trigonal In3NAs2 (space group P3m1), (11-20) facet, 6.0 Å film / LDA / computed band gap 0.32 eV
trigonal CdHgZnSe3 (space group P3m1), (11-20) facet, 4.2 Å film / PW91 / ionisation energy 5.66 eV